Al5Co4Ir (100) (No. 65), 8.1 Å film by HISS (remark: doubtful: it includes the strain energy of another functional's geometry) → specific surface energy 2.53 J m⁻²
HfZr3C4 (R-3m), N substituting for C (next to 6 Zr), 1 in 16 by r²SCAN+SOC (remark: doubtful: it includes the strain energy of another functional's geometry) → energy of substitution -2.26 eV